First-principles data

Compound & Space group & Case & Method & Mean atomic volume [Å³ per atom] \\
\hline
Mg2O3Zn & P-6m2, no. 187 & +0.5% biaxial strain in the (0001) plane & DFT-r2SCAN & 11.1 \\